First-principles data

## Zr2FePtSb2 (space group I-42d), neutral Fe-on-Pt antisite, 24-atom cell
TASK results
remark: doubtful
total spin moment m_s of the cell: 2.002 μB

## orthorhombic Ge5Si2C (space group Cmm2, no. 35), neutral germanium antisite on the carbon site, 32-atom cell
r2SCAN meta-GGA results
density of states N(E) averaged over approximately E_F ± 0.4 eV: 0.035 states/eV per atom

## orthorhombic PdSi2P3 (space group Imm2, no. 44), neutral silicon interstitial, 30-atom cell
N12 results
remark: doubtful: the average over energy may be far from the value at the Fermi level itself, and can even change the other way
density of states N(E) averaged over approximately E_F ± 0.4 eV: 0.170 states/eV per atom

## tetragonal ZnTi(101) (space group P4/mmm, no. 123), 9.0 Å film
r2SCAN+rVV10 results
E_surf: 2.18 J m⁻²

## Ca2NI (space group P63/mmc), neutral Ca vacancy, 32-atom cell
DSH results
calculated largest spacing between adjacent energy levels near the Fermi level: 1.291 eV
calculated HOMO-LUMO gap: 0.274 eV
total spin moment m_s of the cell: 2 μB
largest on-site spin moment: 0.659 μB

## monoclinic NbVO4 (space group C2/c, no. 15), nickel incorporated on the vanadium sublattice, 1 in 4
DFT (PBEsol) results
density of states N(E) averaged over approximately E_F ± 0.4 eV: 0.460 states/eV per atom
spin polarization near the Fermi level: 57.50 %
total spin moment m_s of the cell: 6.971 μB
largest on-site spin moment: 1.488 μB

## rhombohedral NbZrHf2N4(11-20) (space group R-3m, no. 166), 4.7 Å film
r2SCAN meta-GGA results
E_surf: 2.81 J m⁻²

## monoclinic Ti2NbHfC4(010) (space group Cm, no. 8), 4.7 Å film
r2SCAN meta-GGA results
density of states N(E) averaged over approximately E_F ± 0.2 eV: 0.425 states/eV per atom